Compound & Symmetry & System & Functional & Remark & Result \\
\hline
perovskite zinc metagermanate & Pnma & (100) surface, 5.1 Å thick film & HSE12s & - & ionization potential 7.58 eV \\
Ta2MnSe4 & P-1 & neutral Mn-site vacancy (V_{Mn}), supercell size: 28 atoms & PBEsol+DMFT & - & highest long-lived on-site d-electron moment in the paramagnetic (PM) phase 4.088 Bohr magnetons; largest instantaneous d-shell moment m_inst 4.168 Bohr magnetons \\
LiSnS2 & R-3m & neutral Li-site vacancy (V_{Li}), 28-site supercell, all Δμ = 0 relative to the elemental phases & rev-vdW-DF2 & doubtful: it includes the strain energy of another functional's geometry & E_f 2.26 eV \\
Ag2GeSSe2 & Cmc21 & (010) surface, 7.1 Å film & HSE06 & - & calculated minimum vertical band gap 2.079 eV \\
CsTiTe2 & C2/c & - & sX-LDA & - & net magnetization 0.25 μB per atom \\
NbAu4Ag & P4/mmm & (110) surface, 8.1 Å thick film & r2SCAN & - & E_surf 1.32 J/m² \\
MoVS3Se & Cm & isolated sheet, 1-layer slab & LDA & doubtful: it includes the strain energy of another functional's geometry & E_form -0.93 eV/atom \\
Ni2BiSbAsP & P21 & - & HSE06 & doubtful: it includes the strain energy of another functional's geometry & ΔE_mix vs. P21 Ni2BiSbAs2 and P21 Ni2BiSbP2 12.22 meV per atom \\
Cr3HfTi2N6 & P3m1 & neutral Cr-site vacancy (V_{Cr}) (site 1 of 3), 48-site supercell, all Δμ = 0 relative to the elemental phases & BEEF-vdW & doubtful: it includes the strain energy of another functional's geometry & E_f 0.60 eV \\
RbO4Br & Pnma & (100) surface, 9.4 Å thick film & MGGAC & - & ionization potential 7.71 eV \\
Zr2NbRh & P4/mmm & Ir substitutional on Rh (Ir_{Rh}), on 1 of 8 sublattice sites & r2SCAN+rVV10 & - & substitutional energy -0.22 eV \\
MoPt2 & Immm & (110) surface, 11.3 Å thick film & r2SCAN & - & mean nearest-neighbour distance 2.674 Å; slab thickness between the outermost nuclei 9.056 Å; minimum interatomic distance 2.600 Å \\
Ti3Al2 & R-3m & neutral Ti-site vacancy (V_{Ti}) (next to 6 Al and 8 Ti), supercell size: 35 atoms & r2SCAN & - & DOS near EF (about ±0.4 eV) 0.653 states/eV per atom; spin polarisation of the electronic states near the Fermi level -3.27 %; cell spin magnetic moment 12.9 Bohr magnetons; highest spin magnetic moment among all atomic sites 1.018 Bohr magnetons \\
NaSrAs & F-43m & (110) surface, 7.6 Å thick film & optB88-vdW & - & ionization potential 3.75 eV \\
Ti5C4N & R-3m & Cl substitutional on C (Cl_{C}) (site 2 of 2), on 1 of 16 sublattice sites & PBEsol & - & substitutional energy 0.87 eV \\
W2NiB2 & Immm & C substitutional on B (C_{B}), on 1 of 14 sublattice sites & r2SCAN & - & DOS near EF (about ±0.4 eV) 0.299 states/eV per atom \\
Mn2Co4ZnIn & P4/mmm & - & HSE06 & - & DOS near EF (about ±0.4 eV) 0.377 states/eV per atom; spin polarisation of the electronic states near the Fermi level -40.50 %; highest spin magnetic moment among all atomic sites 3.825 Bohr magnetons \\
Sr2Zr2Sb2OF2 & I4/mmm & neutral Sr-site vacancy (V_{Sr}), supercell size: 36 atoms & HSE06 & - & DOS near EF (about ±0.4 eV) 0.234 states/eV per atom \\
BaTiNiAs2 & I-4m2 & - & PET-OMat-S (machine-learned potential) & - & incompressibility 60 GPa \\
Y3CBi & P63/mmc & (10-10) surface, 17.5 Å thick film & r2SCAN & - & mean nearest-neighbour distance 2.603 Å; slab thickness between the outermost nuclei 15.56 Å; minimum interatomic distance 2.392 Å \\
BaCa2P2 & P-3m1 & (10-11) surface, 3.6 Å thick film & r2SCAN & - & calculated bandgap energy 1.69 eV \\
AtCl3 & Cmc21 & - & SCAN+rVV10 & - & volume per atom 30.3 Å³/atom \\
YAu & P21/m & - & HSE06 & - & calculated bandgap energy 0.00 eV \\
PdAuCuSn2 & - & thin (11-20)-oriented layer, ca. 9 Å thick, in the ordered crystal's own setting, outermost Sn sites occupied by In & BEEF-vdW & - & DOS near EF (about ±0.2 eV) 0.409 states/eV per atom \\